DFT results

monoclinic ordered In₀.₅Ga₀.₅Sb₀.₅As₀.₅ [Cc] was studied in PBE0 (remark: doubtful: it includes the strain energy of another functional's geometry), where its mixing enthalpy with respect to I4̄2d InGaAs₂ and I4̄2d InGaSb₂ equals 14.86 meV atom⁻¹.